CoPdSi4 (R-3m), neutral Si-on-Co antisite, 24-atom cell; r2SCAN; density of electronic states g(E) within roughly 0.4 eV on either side of the Fermi level 0.269 states/eV per atom
V-Ni compound V7Ni (I4/mmm), substitutional copper impurity at the nickel site, 1-in-4 replacement; PBEsol; density of electronic states g(E) within roughly 0.4 eV on either side of the Fermi level 1.129 states/eV per atom